DFT results

Task: estimate the optB88-vdW+SOC result for Fe7Al2 [P-3m1].
Answer: net moment 1.51 μB per atom